compound	symmetry	theory	result
RbInH2	Pnma	r²SCAN shifted to the HSE06 gap	onset of direct absorption at 10 per μm 2.02 eV; efficiency of an ideal solar cell 0.5 μm thick by direct absorption 22.6 %
Mn4Cu2Ga3	P-6m2	r2SCAN	mean Bader charge (Mn) 0.42 e; mean Bader charge (Cu) -0.39 e; mean Bader charge (Ga) -0.30 e
Cu2IBr	I-42d	r²SCAN+rVV10 shifted to the HSE06 gap	refractive index at long wavelengths 2.22; electronic permittivity 4.94; refractive index at 589 nm 2.34; birefringence at long wavelengths 0.007; birefringence at 589 nm 0.008; onset of direct absorption at 1 per μm 2.49 eV
ZrInSn2	P4/mmm	r2SCAN	states at Fermi level with spin-orbit coupling 0.52 per eV per atom
CsFeInF6	C2	r²SCAN+U	distance to the valence top of the other spin 1.95 eV
MoTeO6	R-3	r2SCAN	mean Bader basin volume (Mo) 8.3 Å³; mean Bader basin volume (Te) 8.2 Å³; mean Bader basin volume (O) 13.3 Å³
V6PtSn	Pm-3	r2SCAN	states at the Fermi level per eV per atom of its element (V 3d) 1.15; states at the Fermi level per eV per atom of its element (Pt 5d) 0.44; states at the Fermi level per eV per atom of its element (Sn 5s) 0.020; states at the Fermi level per eV per atom of its element (Sn 5p) 0.18
Ni2PdCu	P4/mmm	r2SCAN	interband ε2 (3 eV) 11; interband ε2 (5 eV) 5.1
Zn(NH3)2(NH2)Br	P2_1/c	r²SCAN+rVV10	quadrupole coupling size (Br) 22.9 MHz; highest NQR line (Br) 12.0 MHz
Y2Sc4Ge3O2	I4/mmm	r2SCAN	electrons per atom (filled shells, Y 4d) 1.9; band centre from the Fermi level (filled shells, Y 4d) -2.65 eV; electrons per atom (filled shells, Sc 3d) 1.7; band centre from the Fermi level (filled shells, Sc 3d) -2.94 eV; electrons per atom (filled shells, Ge 4s) 1.4; band centre from the Fermi level (filled shells, Ge 4s) -8.74 eV
BaCuBr4	I-4m2	r²SCAN+rVV10	magnetic moment 0.00 μB/atom
Ce3AmO8	R-3m	r2SCAN	site moments (Am) 4.82 μB